First-principles data

Within a mean-field microkinetic model on optB88-vdW//rev-vdW-DF2 (worse than guessing on published processes), the Ru(C6H6)(TMM)/HCHO process for thermal ALD of Ru on Ru(0001) (doses: 10 Pa for 2 s then 100 Pa for 10 s, with 5 s purges, tmm: trimethylenemethane) (remark: this model missed its lab check; the model has no sink for the precursor's carbon, so any that stays limits growth; no growth of Ru, with solid C favoured; that may be false, as this functional puts deposition too far uphill) is found to have a net Ru growth per cycle (100 °C) of 0.00 atoms/nm², a net Ru growth per cycle (200 °C) of 0.00 atoms/nm², a net Ru growth per cycle (300 °C) of 0.00 atoms/nm² and a net Ru growth per cycle (400 °C) of 0.00 atoms/nm².